Formula, Symmetry, Method, VB1–VB2 splitting [eV]
CsRb4CuSb2, R-3m, r²SCAN+rVV10, 0.00
monoclinic NbKS₃, P2₁/m, r²SCAN+rVV10, 0.25